Q: What does DFT-r2SCAN give for orthorhombic Sr3P4 (Fdd2)?
A: The shear modulus is 29 GPa and the Young's modulus is 72 GPa.

Task: estimate the DFT-PBEsol result for trigonal HgPd2Te3 (P-3m1).
Answer: shear modulus 20 GPa and Young's modulus 54 GPa

Q: What does DFT-r2SCAN give for monoclinic Li2Ni3F8 (C2/m)?
A: The shear modulus is 23 GPa and the Young's modulus is 61 GPa.

Q: What does DFT-r2SCAN give for Co5Al4Ge (R-3m)?
A: The shear modulus is 119 GPa and the Young's modulus is 295 GPa.

Q: What does DFT-r2SCAN give for Na2MgCrF7 (Imma)?
A: The shear modulus is 40 GPa and the Young's modulus is 101 GPa.

Q: What does r²SCAN+rVV10 give for monoclinic Bi4As3Se (Pm)?
A: The shear modulus is 17 GPa and the Young's modulus is 45 GPa.

Q: What does DFT-r2SCAN give for rhombohedral SrTaN2 (R-3m)?
A: The shear modulus is 139 GPa and the Young's modulus is 338 GPa.

Task: estimate the DFT-r2SCAN result for orthorhombic Cs2PbO3 (Cmcm).
Answer: shear modulus 13 GPa and Young's modulus 34 GPa

Q: What does DFT-r2SCAN give for tetragonal Sc5Ag3 (P4/mmm)?
A: The shear modulus is 35 GPa and the Young's modulus is 91 GPa.

Task: estimate the DFT-r2SCAN result for cubic AgZn7 (Fm-3m).
Answer: shear modulus 8 GPa and Young's modulus 22 GPa

Task: estimate the r²SCAN+rVV10 result for tetragonal ordered AgGa0.5Al0.5Te2 (I-4).
Answer: shear modulus 17 GPa and Young's modulus 46 GPa

Task: estimate the r²SCAN+rVV10 result for hexagonal Hf4C3Sb (P63/mmc).
Answer: shear modulus 117 GPa and Young's modulus 293 GPa

Q: What does DFT-r2SCAN give for orthorhombic Na2SiO3 (Cmc21)?
A: The shear modulus is 38 GPa and the Young's modulus is 95 GPa.

Task: estimate the r²SCAN+rVV10 result for MgGa2S4 (R-3m).
Answer: shear modulus 24 GPa and Young's modulus 62 GPa

Q: What does DFT-r2SCAN give for orthorhombic CrP (Pnma)?
A: The shear modulus is 93 GPa and the Young's modulus is 205 GPa.

Task: estimate the DFT-r2SCAN result for tetragonal Na2CdSiO4 (I-42m).
Answer: shear modulus 31 GPa and Young's modulus 82 GPa

Q: What does DFT-PBEsol give for Rb3Ta(O2)4 (I-42m)?
A: The shear modulus is 14 GPa and the Young's modulus is 37 GPa.

Task: estimate the r²SCAN+rVV10 result for NaCl-type SnSb.
Answer: shear modulus 33 GPa and Young's modulus 83 GPa

Q: What does DFT-r2SCAN give for orthorhombic Ba2Sn (Pnma)?
A: The shear modulus is 11 GPa and the Young's modulus is 29 GPa.

Task: estimate the r²SCAN+rVV10 result for orthorhombic antiperovskite Ca3AsN.
Answer: shear modulus 50 GPa and Young's modulus 121 GPa

Task: estimate the DFT-r2SCAN result for Ag2SiSe3 (P21/c).
Answer: shear modulus 14 GPa and Young's modulus 37 GPa

Task: estimate the r²SCAN+rVV10 result for tetragonal Zn3BeS4 (I-42m).
Answer: shear modulus 42 GPa and Young's modulus 108 GPa

Q: What does DFT-r2SCAN give for rhombohedral Sc2Zr5O13 (R3)?
A: The shear modulus is 100 GPa and the Young's modulus is 259 GPa.

Q: What does r²SCAN+rVV10 give for monoclinic Pb2BiTe2Se2 (C2/m)?
A: The shear modulus is 16 GPa and the Young's modulus is 41 GPa.

Q: What does DFT-r2SCAN give for SrTcO3 (Pnma)?
A: The shear modulus is 80 GPa and the Young's modulus is 210 GPa.

Task: estimate the DFT-r2SCAN result for orthorhombic Ca3Ni3Al (Cmcm).
Answer: shear modulus 29 GPa and Young's modulus 75 GPa

Q: What does DFT-r2SCAN give for tetragonal Pr2BiO2 (I4/mmm)?
A: The shear modulus is 32 GPa and the Young's modulus is 84 GPa.

Q: What does DFT-r2SCAN give for hexagonal Y2NiZnSi2 (P-6m2)?
A: The shear modulus is 62 GPa and the Young's modulus is 154 GPa.

Q: What does r²SCAN+rVV10 give for monoclinic NdScCl3 (C2/m)?
A: The shear modulus is 16 GPa and the Young's modulus is 41 GPa.

Q: What does DFT-r2SCAN give for rhombohedral HfTi2C2 (R-3m)?
A: The shear modulus is 50 GPa and the Young's modulus is 136 GPa.

Task: estimate the r²SCAN+rVV10 result for rhombohedral AlSe (R3m).
Answer: shear modulus 19 GPa and Young's modulus 47 GPa

Task: estimate the r²SCAN+rVV10 result for orthorhombic AcIn4 (Imma).
Answer: shear modulus 24 GPa and Young's modulus 62 GPa